crystal; symmetry; case; method; remark; result
Al2SiO5 layer on the (0001) surface of GaN; -; "Ga atom (bonded to 3 N at 1.98 to 2.00 Å; 0.0 Å from the defect's centre; 0.8 Å into the GaN from the interface at the Ga face (0001) of GaN) at a Ga dangling bond (backed by three N) (charge 0; spin moment 1 μB; 0.8 Å into the GaN from the interface at the Ga face (0001) of GaN) in a stack"; HSE06; one small model of the interface; intrinsic-atomic-orbital (IAO) charge of Ga (ground state) 0.60 e
amorphous In-Zn oxide (In:Zn = 5:1); -; In atom (bonded to 5 O at 2.08 to 2.18 Å), defect-free, quenched sample 6; r2SCAN; "such values missed their lab check, which had only other elements; a learned potential made the glass"; "quadrupole coupling C_Q of ¹¹⁵In 211 MHz; field-gradient asymmetry η 0.88"
Au; #225; Cl_i, p(HCl) = p(H2) = 1 bar, assuming no compound formation; r2SCAN; "not checked against measurements; the small cell strains the interstitial, raising its energy"; "log10 of the solubility in Cl atoms per host atom (100 °C) -58.3; log10 of the solubility in Cl atoms per host atom (400 °C) -34.4; log10 of the solubility in Cl atoms per host atom (800 °C) -23.2"
Se-substitutional Si in freestanding ML 1T-ZrSe2; -; -; dielectric-dependent range-separated hybrid r²SCAN; "depends on the cell's size; one charge is never the lowest in HSE06 (negative U); a charge is only barely stable; such values missed their lab check"; "transition level above valence band (0/-1) 1.26 eV; transition level below conduction band (0/-1) 0.56 eV; transition level relative to the vacuum level (0/-1) -5.23 eV"
interstitial H near the interface of nitrided SiO2 on Si(110); -; on the a-SiO2 side, 5.1 Å from interface 2, bonds: 1 O at charge +1, 1 Si at charge -1; HSE06; "one site in one model; its depth differs with its charge"; "net spin moment (charge state +1) 0.00 μB; length of the H atom's shortest bond, to O (charge state +1) 0.984 Å; intrinsic atomic orbital (IAO) charge of the H atom (charge state +1) 0.44 e"
amorphous In-Ga-Zn oxide (In:Ga:Zn = 10:1:1); -; In atom (bonded to 6 O at 2.09 to 2.28 Å), defect-free, quenched sample 7; r2SCAN; "such values missed their lab check, which had only other elements; a learned potential made the glass"; "quadrupole coupling C_Q of ¹¹⁵In -191 MHz; field-gradient asymmetry η 0.76"
GaAlSb2; #115; Y_Ga, chemically ordered alloy, elemental reservoirs (Δμi = 0 for all species); HSE06; "a hybrid suits this metal reservoir poorly; not checked against measurements"; "formation energy with Fermi level in mid gap -0.15 eV; most stable charge with Fermi level in mid gap 0.00 e; formation energy with Fermi level at valence band top (charge 0) -0.15 eV"
bare cubic TaN(100), distorted; -; Ta atom (bonded to 5 Cl, and to N and 2 Ta of the surface) of intact adsorbed TaCl5, coverage 0.65 per nm²; PBEsol ΔSCF on r²SCAN+rVV10 geometries; "its lab check passed, but had no case like this; the thin slab distorts; the surface is metastable, as it has a lower form; the slab is probably too thin, so it may be 0.4 eV off; its calibration, in a metal, may not carry over; less sure for a transition metal in a compound"; core-level Ta 4f7/2 binding energy (from the Fermi level, calibrated to one measured line) 23.58 eV
amorphous ZrO2 film on amorphous Al2O3; -; "Zr atom (bonded to 6 O at 2.02 to 2.27 Å; 4.2 Å from the defect's centre; 4.9 Å into the amorphous ZrO2 from the interface) at interstitial H (charge +1; 2.4 Å into the amorphous ZrO2 from the interface) in a stack"; r²SCAN ΔSCF on HSE06 geometries; "atoms' shifts narrowly missed their lab check; one small model of the interface"; core-level Zr 3d binding-energy shift (relative to the mean line inside the amorphous ZrO2 without the defect) 0.13 eV
bare Ru(0001); -; "band of the antisymmetric deformation of CH3 bonded to Ru and Si (the lower in wavenumber of 2 such; 2 modes per cell) at the reacting site after the step SiHMe3 → SiMe3* + H*, 1.0 nm² cell"; r²SCAN+rVV10; "such values missed their lab check in r2SCAN+rVV10; the product may have lower forms"; "harmonic wavenumber (intensity-weighted mean) 1335 cm-1; harmonic wavenumber with D in place of H 955 cm-1"
a shorted capacitor of tetragonal (P4mm) PbZr0.5Ti0.5O3 (001) between TiN(001) electrodes; -; 16 cation planes thick, ending in (Zr,Ti)O2 below and PbO above, ordered alloy, rock-salt TiN strained to fit the film, abrupt single-domain model; r²SCAN+rVV10; "not checked against measurements; the electrode is strained by up to 5.5%"; energy difference between the polarities (polarized up minus down) 0.64 J/m²
the aqueous oxidation of the Si-Si bond of SiH3-SiH3 (a cluster model of silicon) by H2O2; -; 4 further explicit waters, etchant at 1 mol/L, multistep oxidation; r²SCAN-D4/SMD//B3LYP-D4; this method missed its lab check; "Gibbs energy barrier at 25 °C (largest rise from the reactants or any minimum reached first) 84.4 kJ/mol; log10 of the Eyring rate per bond in s⁻¹ (25 °C, 1 mol/L of etchant) -2.0"
ZB InP; -; (H_i + Va_In) complex, charge -1, spin 1/2, about Cs symmetry, nucleus: P with 4 In at 2.56 to 2.57 Å, 4.06 Å from the atom with the most spin, mean of 2 alike; HSE06; the isotropic part lacks core polarization; "principal ³¹P hyperfine value (smallest in size) 17.1 MHz; principal ³¹P hyperfine value (middle in size) 17.7 MHz; principal ³¹P hyperfine value (largest in size) 65.0 MHz"
SrO-terminated (001) face of tetragonal SrTiO3, bare to begin with, after each of 0.8 O per nm² is replaced by 2 Cl; -; reaction O(surface) + 2 HCl(g) → 2 Cl(surface) + H2O(g), A = 1.21 nm² per surface cell; rev-vdW-DF2//r²SCAN+rVV10; not checked against measurements; mean reaction energy (from zero up to this coverage) -3.36 eV
reaction AlH2(dmap)* → AlH(dmap)* + H* on Al/Cu-terminated θ-CuAl2(101); -; dmap: 1-dimethylamino-2-propoxide; rev-vdW-DF2; "this method missed its lab check; a bond is so stretched that an adsorbate may be little more than its pieces; the path may not begin at the reactant's pose"; activation barrier from the adsorbed reactant 0.28 eV
abstraction SiH3N(CH3)2(g) + CF3(g) → SiH3N(CH2)(CH3)(g) + CHF3(g); -; -; r²SCAN-D4//ωB97X-D3(BJ); the same calculation in ωB97M-V missed its lab check on activation energies; activation enthalpy at 298 K (from separated reactants, doublet path) -3.8 kJ/mol
wurtzite ZnO; #186; Ag_Zn, lowest formation energy configuration for each q; r2SCAN; "a doubtful electronic state; not checked against measurements"; "relaxation volume (charge +1, Fermi level at the valence band top) 7.0 Å³; relaxation volume (charge +1, Fermi level at the conduction band bottom) 8.7 Å³; slope of the formation energy with tensile biaxial strain in the (001) plane (charge +1, Fermi level at the valence band top) -46 meV/%; slope of the formation energy with tensile strain under uniaxial stress along [100] (charge +1, Fermi level at the valence band top, minimum over orientations) -12 meV/%; slope of the formation energy with tensile strain under uniaxial stress along [100] (charge +1, Fermi level at the valence band top, maximum over orientations) -12 meV/%"
amorphous Y2Si2O7 with one added La atom; -; EF halfway between the valence and conduction band edges; DD-PBE0 on r²SCAN geometries; "not checked against measurements; a learned potential made the glass"; most stable charge state 3 e
MoI4 adsorbed on Si-terminated Mo3Si(110) with 17.7 × 10¹⁴ atoms/cm² of predeposited Si; -; lateral cell area: 1.35 nm²; RPBE//rev-vdW-DF2; "the same calculation in rev-vdW-DF2 missed its lab check on clean surfaces; the surface itself rearranges; the search may have missed a lower arrangement of the layer"; adsorption energy (negative if bound) -1.35 eV
the aqueous cleavage of the Sn-O bond of Sn(OH)3-OSn(OH)3 (a cluster model of SnO2) by HO2⁻ (keeping its O-O bond); -; 3 further explicit waters, etchant at 1 mol/L, a path on which the metal first binds the new group; ωB97M-V/C-PCM//B3LYP-D4; "this method missed its lab check; rough, as its top isn't a saddle; the metal has fewer neighbors than in many solids, so may react far more easily than its film; the metal may hold too few waters; ωB97M-V's barriers on metals are below measured ones; forms with a further bridge, which can be much lower, were left out"; "Gibbs energy barrier at 25 °C (largest rise from the reactants or any minimum reached first) 47.3 kJ/mol; log10 of the Eyring rate per bond in s⁻¹ (25 °C, 1 mol/L of etchant) 4.5"
gallium zinc oxide (amorphous, 2 Ga per 1 Zn); -; "Zn atom (neighbours O at 1.91, 1.97, 2.01 and 2.12 Å; nearest metal Ga at 3.08 Å), sample 5, generated by quenching, no defect introduced"; r2SCAN; "not checked against measurements; a learned potential made the glass"; initial-state Zn 1s binding-energy shift (relative to its element's mean in the defect-free film) -0.22 eV
(CH3)2NNH2 coadsorbed with EtCp on Ir(111) (EtCp preadsorbed at 1.9 nm⁻²); -; lateral cell area: 1.61 nm²; rev-vdW-DF2; "this method missed its lab check on clean surfaces; the clean surface's cell may differ in width"; change in adsorption energy from the clean surface (positive if weaker) 0.62 eV
zinc on the aluminum site near the interface of a-Al2O3 on a-InGa3Zn2O8; -; a-Al2O3 side, 1.5 Å from interface 1, site with 4 O nearest neighbors; HISS; "one site in one model; shallow levels aren't counted"; "stable charge with the Fermi level at the VBM of amorphous InGa3Zn2O8 0.00 e; stable charge with the Fermi level at the CBM of amorphous InGa3Zn2O8 -1 e"
free-standing 6-cation-layer film of hexagonal P-3m1 La2O3 with (01-11) faces; -; planes indexed in a 3.9 × 3.9 × 6.1 Å lattice, (2×1) surface mesh, loading of 3 NH3/55 Å² on each face; PBEsol on r²SCAN+rVV10 geometries; not checked against measurements; "surface energy (mean of both faces, relative to the crystal and free NH3 at 0 K) 0.21 J/m²; energy relative to the bulk hexagonal (P-3m1) phase and free NH3 at 0 K 58.5 meV per cation; energy change from the bare film (per NH3 taken up, negative if favorable) -0.586 eV"
theta-Al2O3; #12; (Mg_Al + Hf_Al) complex, charge -1, spin 1/2, on the Al site with 6 O at a mean 1.93 Å and the Al site with 6 O at a mean 1.93 Å, about C1 symmetry, nucleus: Al with 4 O at 1.75 to 1.80 Å, 3.01 Å from the atom with the most spin; r²SCAN on HSE06 geometries; -; "quadrupole coupling eQVzz/h of ²⁷Al -5.35 MHz; net spin on the atom (in its Voronoi cell) 0.093 electrons"
zinc-blende GaAs; F-43m; Pd on Ga's site, net spin 2 μB at charge -1 and 1 μB at charge -2; HISS; "the spin is unsure; such values missed their lab check"; "vertical emission energy if radiative (electron capture at charge -1) 0.33 eV; vertical photoionization energy (electron release from charge -2) 0.65 eV; vertical emission energy if radiative (hole capture at charge -2) 1.07 eV; vertical photoionization energy (hole release from charge -1) 1.39 eV"
monocation [Ge(H2PO4)(H2O)3]⁺ in water solution; -; "seesaw, singlet, ligand bound by 1 phosphoryl O, protonated at phosphoryl O ×2; ligand, in any protonation state: phosphate"; B3LYP-D4/C-PCM with no outer waters; -; "bond length from Ge to the ligand's phosphoryl O 1.910 Å; shortest bond length from Ge to water 2.081 Å; longest bond length from Ge to water 2.687 Å"
AuAl2; #225; Mg_Au, chemical potentials bounded by the elemental phases or spontaneous vacancy formation, competing compounds not considered; optB86b-vdW on r²SCAN geometries; not checked against measurements; "solution energy (Au-rich, Mg from bulk Mg) 2.93 eV; solution energy (Al-rich, Mg from bulk Mg) 1.61 eV"
clean (111) surface of copper; -; one impact of a neutral 25 eV Xe atom, θ = 0°, trajectory passing 0.71 Å from one outermost Cu and 1.90 Å from a second outermost Cu, substrate at 0 K; r²SCAN molecular dynamics; one trajectory, not a mean; "kinetic energy of the atoms that stay (at the run's end, after 556 fs) 2.88 eV; gain in potential energy (at the run's end, after 556 fs) 5.49 eV; energy carried off by the damping that stands for the surrounding solid (at the run's end, after 556 fs) 13.29 eV"
MoCl5(g) + 9/2 SiH4(g) → MoSi2(s) + 5/2 SiCl2(g) + 9 H2(g); -; -; optB88-vdW//rev-vdW-DF2; this method missed its lab check, putting depositions too far uphill; "electronic reaction energy -0.98 eV; reaction free energy with each gas at 1 bar (200 °C) -4.67 eV; reaction free energy with each gas at 1 bar (300 °C) -5.36 eV; reaction free energy with each gas at 1 bar (400 °C) -6.06 eV"
porous organosilicate glass (SiCOH) with two methyl groups to three Si (modelled as Si27C18O45H54); -; one NO molecule, at one cell's bottleneck, centred 2.87 Å from the nearest atom of the undisturbed glass, closest contact O to H 2.82 Å, at the transition state; r²SCAN+rVV10; "the glass is a bond-switching model; the search can miss sites where the gas takes an electron or reacts; a lower path may be missing; the top is approximate, as no saddle converged"; "Bader charge of the molecule 0.00 e; share of the free molecule's spin that stays on it 0.99; bond length in the molecule 1.165 Å; largest displacement of an atom of the glass 0.17 Å; strain energy of the glass 0.00 eV"
Ta substituting for Co at the coincidence interface of Si-terminated CoSi2(111) with Ta-terminated WC-type TaN(0001); -; areal solute density 1/0.86 nm⁻², commensurate 7:12 surface cells, θ = 10.9°, ε(TaN) = -2.2%, -2.2%; PBEsol; "not checked against measurements; an idealized interface, with no sites tried inside the TaN"; segregation energy from its most stable form, off the lattice sites beside an empty Co site, in bulk CoSi2 (negative if bound) (most stable site) -1.53 eV